First-principles data

compound & space group & system & method & remark & result & observed \\
\hline
Sr2Zn6Ga3 & P-62m & - & PBEsol & - & average volume per atom 19.6 Å3/atom & - \\
CuSbS & Pnma & - & PBEsol & - & lowest ω$_{opt}$(Γ) (< 0 if imaginary) 23.95 1/cm & - \\
TiAl & Pmma & (010) surface, 9.7 Å film & mBEEF & doubtful: it includes the strain energy of another functional's geometry & γ$_{surf}$ 1.62 J/m² & - \\
cubic CdSe & F$\bar{4}$3m & Ge on the Cd site, 1 in 16 & PBEsol & - & substitutional energy 1.35 eV & - \\
In$_{2}$GeTe & I$\bar{4}$2d & (110) face, 4.5 Å film & HISS & doubtful: it includes the strain energy of another functional's geometry & γ$_{surf}$ 0.41 J/m² & - \\
Ba$_{4}$Se$_{2}$IBr & P2/m & neutral interstitial H atom, 32-atom cell, from the pure elements & r2SCAN & - & formation energy E$_{f}$ -0.61 eV & - \\
ZnS & P3m1 & Hf on the Zn site (site 2 of 8), 1 in 24 & r2SCANh & - & calculated width of the largest electronic gap close to E$_{F}$ 2.593 eV; calculated HOMO-LUMO energy gap ΔE$_{HL}$ 0.267 eV; net spin magnetic moment per cell 2 μB; highest spin magnetic moment among all atomic sites 0.902 μB & undoped ZnS (β, F-43m): band gap = 3.6 eV (0 K) \\
PuPt$_{2}$Si$_{2}$ & P4/nmm & (100) face, 6.3 Å film & r2SCAN & not the ground state & electronic DOS in a window of about ±0.2 eV centered on the Fermi energy 1.252 states/eV per atom; DOS spin polarization near E$_{F}$ 61.06 %; highest spin magnetic moment among all atomic sites 5.282 μB & - \\
Nb$_{3}$Au$_{2}$ & I4/mmm & (110) face, 4.8 Å film & HISS & - & electronic DOS in a window of about ±0.2 eV centered on the Fermi energy 0.606 states/eV per atom & - \\
CoPt$_{2}$Cu$_{2}$ & R3m & (11$\bar{2}$0) face, 4.0 Å film & HSE06 & - & calculated bandgap energy 0.00 eV & - \\
MgCd$_{2}$Zn$_{5}$O$_{8}$ & Pm & neutral missing Cd atom (site 1 of 2), 32-atom cell, from the pure elements & PBEsol & doubtful & formation energy E$_{f}$ 4.52 eV & - \\
ScTe & P6$_{3}$/mmc & Mn on the Sc site, 1 in 16 & r2SCAN & - & electronic DOS in a window of about ±0.4 eV centered on the Fermi energy 0.649 states/eV per atom; DOS spin polarization near E$_{F}$ -1.43 %; net spin magnetic moment per cell 4.51 μB; highest spin magnetic moment among all atomic sites 4.307 μB & - \\